{"compound": "tantalum metal (Ta)", "space_group": "Im-3m, #229", "system": "stretched along [210], otherwise unconstrained", "method": "r2SCAN", "shortest interatomic distance d(Ta–Ta) at the highest stress for pairs that were neighbours before straining [Å]": 2.84, "maximum Ta-Ta distance at maximum stress among pairs that are neighbors at zero strain [Å]": 3.87}